* oxygen vacancy near the a-Al<sub>2</sub>O<sub>3</sub>/a-SiO<sub>2</sub> interface, 3.0 Å into the amorphous SiO2 from interface 2, at a site bonded to 2 Si: HISS (remark: one site in one model; shallow levels aren't counted) stable charge with the Fermi level at the VBM of amorphous Al2O3 2 e, stable charge with the Fermi level at the CBM of amorphous Al2O3 0.00 e